First-principles data

With r2SCAN, we obtain for La2Pd2Ga [Immm] a shear modulus of 26 GPa and a Young's modulus of 70 GPa.
Calculations on Cs4CaBr6 [R-3c] with r2SCAN+rVV10 yield a shear modulus of 8 GPa and a Young's modulus of 21 GPa.
With r2SCAN, we obtain for V6GaSn [Pm-3] a shear modulus of 72 GPa and a Young's modulus of 182 GPa.
With r2SCAN, we obtain for Ca4Ta2O9 [P-3c1] a shear modulus of 57 GPa and a Young's modulus of 148 GPa.
Calculations on Tl6CdBr8 [Fm-3m] with r2SCAN+rVV10 yield a shear modulus of 7 GPa and a Young's modulus of 19 GPa.
With r2SCAN, we obtain for Bi7Al8Mo(BO3)16 [C2] a shear modulus of 20 GPa and a Young's modulus of 50 GPa.
Calculations on CaCoSi4O10 [P4/ncc] with r2SCAN+U yield a shear modulus of 36 GPa and a Young's modulus of 97 GPa.
With PBEsol, we obtain for Hf2Al4C5 [R-3m] a shear modulus of 133 GPa and a Young's modulus of 326 GPa.
Calculations on LuScTa2O8 [P2] with r2SCAN yield a shear modulus of 68 GPa and a Young's modulus of 180 GPa.
With r2SCAN+rVV10, we obtain for Zn2As2O7 [C2/m] a shear modulus of 37 GPa and a Young's modulus of 101 GPa.
With r2SCAN, we obtain for Fe3Pt4Cu [P4/mmm] a shear modulus of 82 GPa and a Young's modulus of 218 GPa.
Calculations on ScW7Mo24 [Fm-3m] with r2SCAN yield a shear modulus of 130 GPa and a Young's modulus of 336 GPa.
Calculations on tetragonal La2CoO4 [I4/mmm] with r2SCAN+U yield a shear modulus of 72 GPa and a Young's modulus of 186 GPa.
With r2SCAN+rVV10, we obtain for Ag3Zn4F12 [Im-3] a shear modulus of 31 GPa and a Young's modulus of 84 GPa.
With r2SCAN+rVV10, we obtain for Cu2ZnSiTe3S [Cm] a shear modulus of 30 GPa and a Young's modulus of 78 GPa.
With r2SCAN, we obtain for EuNiN [P42/mmc] a shear modulus of 56 GPa and a Young's modulus of 144 GPa.
Calculations on Ge4Se3S [P-1] with r2SCAN+D4 yield a shear modulus of 20 GPa and a Young's modulus of 48 GPa.
Calculations on Sr4Ca11VO16 [I4/mmm] with r2SCAN yield a shear modulus of 75 GPa and a Young's modulus of 184 GPa.
With r2SCAN+rVV10, we obtain for HfPt2 [Cmcm] a shear modulus of 64 GPa and a Young's modulus of 175 GPa.
With r2SCAN, we obtain for Hf2PbC [P63/mmc] a shear modulus of 83 GPa and a Young's modulus of 207 GPa.
With r2SCAN, we obtain for Ba2Fe2Ge2N [C2/m] a shear modulus of 30 GPa and a Young's modulus of 75 GPa.
Calculations on Zr5MoZn4 [P4/mmm] with r2SCAN yield a shear modulus of 46 GPa and a Young's modulus of 123 GPa.
Calculations on Cs2CoO3 [Cmcm] with r2SCAN+U yield a shear modulus of 14 GPa and a Young's modulus of 36 GPa.
With r2SCAN+rVV10, we obtain for thallium tetrafluoroaluminate [P4/mbm] a shear modulus of 36 GPa and a Young's modulus of 90 GPa.
With r2SCAN+rVV10, we obtain for MgZn2Se3 [Cc] a shear modulus of 24 GPa and a Young's modulus of 64 GPa.
With r2SCAN, we obtain for AgIn2 [Fm-3m] a shear modulus of 17 GPa and a Young's modulus of 47 GPa.
Calculations on VFe2B4 [Immm] with r2SCAN yield a shear modulus of 202 GPa and a Young's modulus of 474 GPa.
With r2SCAN, we obtain for Pd7TlGe2 [I4/mmm] a shear modulus of 45 GPa and a Young's modulus of 123 GPa.
Calculations on La4TaN5 [I4] with r2SCAN yield a shear modulus of 69 GPa and a Young's modulus of 174 GPa.
Calculations on SmCuCd [P-62m] with r2SCAN yield a shear modulus of 28 GPa and a Young's modulus of 75 GPa.
Calculations on Li2CuIn2 [R-3m] with r2SCAN yield a shear modulus of 35 GPa and a Young's modulus of 85 GPa.
With r2SCAN+rVV10, we obtain for Au5Pb [P-62m] a shear modulus of 19 GPa and a Young's modulus of 52 GPa.